{"compound": "Si(100)-2×1 slab with one OH on every dimer atom on one side of the row and one H on every dimer atom on the other", "system": "reaction O-H* + O-Ti(NMe2)3* → (O)2Ti(NMe2)2* + HNMe2 (later ligand exchange; following O-H* + Ti(NMe2)4 → O-Ti(NMe2)3* + HNMe2; the grafted Ti is bonded to one O of the surface), A_cell = 1.18 nm²", "method": "rev-vdW-DF2//r2SCAN+rVV10", "remark": "r2SCAN+rVV10 missed its lab check on barriers; may be largely strain; the saddle covers only part of the step", "Ea [eV]": 0.22, "Ea,rev (from adsorbed products) [eV]": 0.67, "largest energy rise from any state to any later state along the reaction coordinate, including product desorption [eV]": 0.44}
{"compound": "gaseous WCl2(OH)", "system": "name: dichloro(hydroxo)tungsten", "method": "binary-encounter-Bethe (BEB) theory on G0W0 levels//ωB97X-D3(BJ)", "remark": "not checked against measurements", "maximum of the total ionization cross section σ_ion(E) for electron collisions [Å²]": 14.4, "electron energy at the peak of the ionisation cross section [eV]": 71}
{"compound": "a single Hf adatom at a close-packed step of Ag(100)", "method": "RPBE", "remark": "the same calculation in r2SCAN+rVV10 missed its lab check on metal adatoms; the adatom is metastable, as it's lower once it enters or rearranges the surface", "adsorption energy at the step foot, relative to the free atom (negative = bound) [eV]": -3.351}
{"compound": "amorphous 2:1:2 indium-gallium-zinc oxide", "system": "O atom (bonded to 1 In, 1 Ga and 1 Zn; 2.99 Å from the defect) at two interstitial H from a split H2 (charge 0; as one H on metal and a hydroxyl; the metals nearest to either H are Zn at 1.6 Å, In at 2.7 Å, In at 2.8 Å, Zn at 2.8 Å and In at 3.1 Å)", "method": "LAK on r2SCAN geometries", "remark": "such values missed their lab check; a learned potential made the glass", "¹⁷O C_Q [MHz]": 4.39}
{"compound": "corundum (alumina)", "system": "Hf–Si complex (Hf_Al–Si_Al), charge -2, atom: Si with 3 O at 1.94 Å and 1 Al at 2.37 Å, part of the defect", "method": "HSE06 ΔSCF on r2SCAN geometries", "remark": "such values missed their lab check; the frozen core may make Si's shifts 10 to 20% too large", "Si 2p core-level shift with respect to Si_Al in the +1 charge state [eV]": -5.77}
{"compound": "β-Si₃N₄(0001) surface with 6.0 NH₂/nm² and 6.0 NH/nm²", "system": "reaction N-H* + B(OEt)3 → N-B(OEt)2* + EtOH (first ligand exchange), A_cell = 1.50 nm²", "method": "RPBE//r2SCAN+rVV10", "remark": "r2SCAN+rVV10 missed its lab check on barriers", "E(TS) − E(adsorbed reactants) [eV]": 1.58, "TS energy relative to isolated reactants [eV]": 1.99, "Ea,rev (from adsorbed products) [eV]": 1.10, "largest energy rise from any state to any later state along the reaction coordinate, including product desorption [eV]": 1.99}
{"compound": "amorphous 1:1:2 indium-gallium-zinc oxide", "system": "Ga atom (bonded to 4 O; 3.96 Å from the defect) at an O vacancy (charge +2; the missing O was bonded to 4 Zn; nearest metals Zn at 2.2 Å, Zn at 2.5 Å, Zn at 2.6 Å, Ga at 3.3 Å and Ga at 3.6 Å)", "method": "HSE06 on r2SCAN geometries", "remark": "such values missed their lab check; a learned potential made the glass", "NQCC C_Q for Ga-71 [MHz]": 17.4}
{"compound": "amorphous Ga-Zn oxide (Ga:Zn = 2:1)", "system": "O atom (neighbours Ga at 1.85 Å (which has 5 O), Ga at 1.86 Å (4 O), Zn at 2.05 Å (5 O)), defect-free, quenched sample 3, 1 eV broadening, energy scale calibrated to ZnO's measured peak", "method": "r2SCAN with half a core hole", "remark": "not checked against measurements; a learned potential made the glass", "X-ray absorption cross-section σ at O K-edge peak 1 of 3 [Mb]": 0.91, "maximum cross-section σ_max of O K-edge absorption peak 2 of 3 [Mb]": 1.25, "maximum cross-section of the 3rd of 3 peaks in the O K-edge absorption spectrum [Mb]": 0.47}
{"compound": "H diffusing along the Σ11 (113)[11̄0] STGB of fcc Au", "method": "DFT-PBEsol", "remark": "the same calculation in r2SCAN missed its lab check", "H_i migration barrier, [11̄0] direction [eV]": 0.14, "H_i migration barrier, [332̄] direction [eV]": 0.22}
{"compound": "Ta-O hydrolysis step in acidic wet etching of Ta₂O₅ (modeled by the TaO(OH)₂-OTaO(OH)₂ cluster) with aqueous H₃O⁺", "system": "1 M etchant, +2 explicit H2O, hydrolytic cleavage", "method": "ωB97M-V/C-PCM//B3LYP-D4", "remark": "this method missed its lab check; includes the metal's uptake of water; the metal may hold too few waters; forms with a further bridge, which can be much lower, were left out", "ΔGRC relative to isolated reactants (T = 25 °C) [kJ/mol]": -131.7}
{"compound": "rhombohedral LaAlO3", "space_group": "R-3c", "system": "Fe on Al's site, net spin 5 μB at charge 0 and 4 μB at charge -1", "method": "DFT-HSE06", "remark": "such barriers missed their lab check, and real ones can be far lower", "Marcus barrier for conduction-band electron capture by the 0 charge state [eV]": 0.15, "Eb,p (classical, CC diagram, q = -1 before capture) [eV]": 1.79, "hole capture barrier from Marcus theory (initial charge state -1) [eV]": 1.77}
{"compound": "rutile tin dioxide", "space_group": "P4₂/mnm, No. 136", "system": "Cd on the Sn site (Cd_Sn), charge 0, spin 1, about D2h symmetry, nucleus: O with 2 Sn at 2.04 to 2.05 Å and 1 Cd at 2.15 Å, with the most spin, mean of 4 alike", "method": "r2SCAN on HSE06 geometries", "remark": "in a test radical the isotropic part was over 25% off the all-electron value", "¹⁷O hyperfine coupling (Axx + Ayy + Azz)/3 [MHz]": -24.8, "anisotropic part b of the ¹⁷O hyperfine interaction (A∥ = a_iso + 2b) [MHz]": -20.2}
{"compound": "missing O atom near the interface of noncrystalline SiO₂ with the β-Ga₂O₃(2̄01) surface", "system": "2.9 Å into the β-Ga2O3 from interface 1, total charge 0, reaction: the O vacancy + H2 → 2 H on its cations", "method": "RPBE + transition-state theory with a kT/h prefactor", "remark": "one path at one site in one model; not checked against measurements", "decadic logarithm of the forward rate constant in 1/s, corrected for zero-point energy, at 125 °C": 7.6, "decadic logarithm of the forward rate constant in 1/s, corrected for zero-point energy, at 400 °C": 10.0, "log10 of the ZPE-corrected reverse rate constant in s⁻¹ at 125 °C": 0.2, "log10 of the ZPE-corrected reverse rate constant in s⁻¹ at 400 °C": 5.6}
{"compound": "disilicon dinitride oxide", "system": "primary knock-on silicon atom, sinoite, lattice a > b > c, PKA coordinated by 3 N + 1 O, 200 atoms, T = 0 K, launched ≈3° off [010], 31° off the direction to a bonded neighbour, its line missing the N atom 1.5 Å ahead by 0.9 Å, E_PKA = 51.4 eV, one trajectory", "method": "RPBE on r2SCAN geometries", "remark": "not checked against measurements", "stored defect energy after relaxation [eV]": 13.23}
{"compound": "rock-salt magnesium oxide", "system": "Pt on the Mg site (Pt_Mg), charge -1, spin 1/2, about D4h symmetry, nucleus: Mg with 6 O at 1.89 to 2.14 Å, 4.34 Å from the atom with the most spin, mean of 2 alike", "method": "r2SCAN on HSE06 geometries", "magnesium-25 quadrupole coupling constant eQV_zz/h [MHz]": -15.6, "atomic spin population (Voronoi partitioning) [electrons]": -0.002}
{"compound": "Cl₂ on freestanding 1L-WSe₂", "system": "associative (non-dissociative) adsorption at 0.66 nm⁻²", "method": "rev-vdW-DF2//r2SCAN+rVV10", "remark": "not checked against measurements", "adsorbate binding energy Eb (more negative = stronger binding) [eV]": -0.31}